First-principles data

Crystal  Space group  Method  Result
Mo2TbSbO9  C2/c  r²SCAN  energy offset between the first and second valence bands 0.00 eV
CuFrF3  P4/mbm  r²SCAN  in-plane (ab) electron effective mass 8.4 m₀; electron effective mass along the c axis 1.7 m₀